Calculated properties

We ran r2SCAN+SOC on the (100) surface of Zn2Ga2Al3 (C2/m) (22.8 Å film) and found that its workfunction is 4.31 eV.
When a (10$\bar{1}$0)-oriented surface of trigonal ordered TaW$_{4.5}$Mo$_{0.5}$ (P$\bar{3}$m1) (slab thickness = 3.9 Å) is calculated with r2SCAN+D3(BJ)-ATM, the workfunction is 4.25 eV.
We ran HSE06 hybrid DFT on a (110)-oriented surface of Heusler InAu$_2$Th (slab thickness = 10.0 Å) and found that its workfunction is 3.97 eV.
When a (100)-oriented surface of orthorhombic RuNb$_3$ (Immm) (slab thickness = 9.6 Å) is calculated with r2SCAN+SOC, the workfunction is 4.02 eV.
We ran DFT (PBEsol) on a (100)-oriented surface of tetragonal Ga$_2$AuPdCa (P4/nmm) (slab thickness = 6.3 Å) and found that its workfunction is 3.82 eV.
We ran vdW-DF on a (100) film of InSnBi (about 9 Å thick) and found that its workfunction is 3.81 eV.
We ran optB88-vdW on a (100)-oriented surface of tetragonal Sn$_2$Rh$_2$Sr (P4/nmm) (slab thickness = 4.5 Å) and found that its workfunction is 3.58 eV.
When a (10$\bar{1}$0)-oriented surface of hexagonal SnFe$_3$Hf$_2$ (P6$_3$/mmc) (slab thickness = 4.4 Å) is calculated with DFT (PBEsol), the workfunction is 3.89 eV.
When an iodine-on-chlorine substitution in a sheet of OsO$_2$Cl$_2$ (substituted fraction x = 1/8) is calculated with HISS (remark: doubtful: this k-mesh is coarse for a metal), the workfunction is 7.93 eV.
When a (11$\bar{2}$0)-oriented surface of rhombohedral ordered In$_{0.75}$Al$_{0.25}$P (R$\bar{3}$m) (slab thickness = 7.6 Å) is calculated with MS-PBEl, the workfunction is 4.97 eV.
When a (100)-oriented surface of orthorhombic Zn$_6$CaSr$_5$ (Cmmm) (slab thickness = 8.0 Å) is calculated with r2SCAN+SOC, the workfunction is 2.77 eV.
We ran r2SCAN meta-GGA on a (100)-oriented surface of tetragonal Cr$_2$GdSi$_2$ (I4/mmm) (slab thickness = 5.7 Å) (remark: doubtful) and found that its workfunction is 4.09 eV.
When a (110)-oriented surface of tetragonal BSi$_2$As (I$\bar{4}$2d) (slab thickness = 5.4 Å) is calculated with LAK, the workfunction is 4.58 eV.
We ran MVS on a (11$\bar{2}$0)-oriented surface of trigonal In$_2$Rh$_3$Mg (P$\bar{3}$m1) (slab thickness = 8.9 Å) and found that its workfunction is 4.37 eV.
When a (001)-oriented surface of monoclinic Ni$_2$Fe$_3$Mn (C2/m) (slab thickness = 15.6 Å) is calculated with DFT (PBEsol) (remark: doubtful), the workfunction is 4.64 eV.
When a thin (11$\bar{2}$0)-oriented layer of Al$_3$CuNi (thickness ≈ 8 Å, Mg substituted for the outermost Al) is calculated with HSE06 hybrid DFT, the workfunction is 3.39 eV.
When the (11-20) surface of NiCu2Al (R3m) (5.2 Å film) is calculated with r2SCAN meta-GGA, the workfunction is 4.25 eV.
We ran DFT-LDA on a (001)-oriented surface of orthorhombic InBa (Cmcm) (slab thickness = 11.0 Å) and found that its workfunction is 2.74 eV.
When a (110)-oriented surface of tetragonal TaY$_4$N$_5$ (I4) (slab thickness = 15.8 Å) is calculated with HSE06 hybrid DFT, the workfunction is 2.62 eV.
We ran BEEF-vdW on a (010)-oriented surface of monoclinic In$_4$Sr$_3$Ge$_2$ (C2/m) (slab thickness = 4.6 Å) and found that its workfunction is 3.32 eV.
We ran WC on a (110)-oriented surface of cubic SnNiPdTi (F$\bar{4}$3m) (slab thickness = 6.6 Å) and found that its workfunction is 4.30 eV.
We ran r2SCAN meta-GGA on a (10$\bar{1}$0)-oriented surface of hexagonal AuHf$_6$As$_2$ (P$\bar{6}$2m) (slab thickness = 12.8 Å) and found that its workfunction is 3.98 eV.
When a (110)-oriented surface of tetragonal ZnRu$_5$Nb$_4$ (P4/mmm) (slab thickness = 6.7 Å) is calculated with DFT (PBEsol), the workfunction is 4.65 eV.
We ran HSE06 hybrid DFT on a (11$\bar{2}$0)-oriented surface of rhombohedral CuMg$_2$Ca$_2$ (R$\bar{3}$m) (slab thickness = 10.4 Å) and found that its workfunction is 3.30 eV.
When a (11$\bar{2}$0)-oriented surface of hexagonal Ta$_4$CN$_3$ (P$\bar{6}$m2) (slab thickness = 5.9 Å) is calculated with r2SCAN meta-GGA, the workfunction is 4.49 eV.
When a thin (11$\bar{2}$0)-oriented layer of Zn$_2$Au$_4$YMg (thickness ≈ 9 Å, Cu substituted for the outermost Au) is calculated with HSE06 hybrid DFT, the workfunction is 3.67 eV.
We ran SG4 on a thin (110)-oriented layer of AlAuTa$_2$ (thickness ≈ 8 Å, Sn substituted for the outermost Al) and found that its workfunction is 4.35 eV.
We ran BEEF-vdW on a thin (100)-oriented layer of Bi$_2$CaF$_8$ (thickness: approx. 8 Å, indexing: ordered cell, substitution: Br for outermost F) (remark: doubtful) and found that its workfunction is 4.48 eV.
When a (110)-oriented surface of tetragonal IrRu$_2$Sc$_3$ (P4/mmm) (slab thickness = 9.0 Å) is calculated with r2SCAN-L, the workfunction is 4.06 eV.
We ran HSE06 hybrid DFT on a (101)-oriented surface of tetragonal ordered Nb$_2$W$_{2.5}$Mo$_{0.5}$ (P4/mmm) (slab thickness = 12.5 Å) and found that its workfunction is 3.60 eV.
When a (311)-oriented surface of cubic CmO$_2$ (Fm$\bar{3}$m) (slab thickness = 9.7 Å) is calculated with DFT (PBEsol) (remark: doubtful), the workfunction is 4.66 eV.
When an ultrathin sheet of VMoS$_4$ is calculated with N12, the workfunction is 5.87 eV.